First-principles data

1. MnAl2Si (P63/mmc), Sn substituting for Al, 1 in 16: DFT-PBEsol substitution energy E<sub>sub</sub> 1.06 eV
2. Nb5Si3 (Fmmm), Pt substituting for Nb (11-fold site), 1 in 20: PET-OMat-S (machine-learned potential) substitution energy E<sub>sub</sub> 0.97 eV